formula & case & theory & zero-point energy [eV] \\
\hline
gaseous Ti(OMe)4(SMe2)⁺ & doublet, cation of: (dimethyl sulfide)tetramethoxotitanium & ωB97X-D3(BJ) & 6.692 \\
gaseous Cu(acac)(py) & name: (acetylacetonato)(pyridine)copper & ωB97X-D3(BJ) & 5.571 \\
gaseous ScCp2Br⁺ & doublet, cation of: bromobis(cyclopentadienyl)scandium & ωB97X-D3(BJ) & 4.634 \\
gaseous PtCp2⁺ & doublet, cation of: bis(cyclopentadienyl)platinum & ωB97X-D3(BJ) & 4.587 \\
gaseous BMe3(PMe3) & name: trimethyl(trimethylphosphine)boron & ωB97X-D3(BJ) & 6.295 \\
gaseous Cr(CO)4(NMe3)⁻ & doublet, anion of: tetracarbonyl(trimethylamine)chromium & ωB97X-D3(BJ) & 4.266 \\